- Sr4CdTl3(114) slab in I4/mmm: r2SCAN+rVV10 work function 3.0 eV
- Fe4Ge(100) slab in I4/m: r²SCAN work function 3.9 eV
- BaRhSn4(010) slab in Cmcm: r²SCAN work function 4.0 eV
- Hf3C2O in C2/m, (131) surface: r2SCAN+rVV10 work function 2.6 eV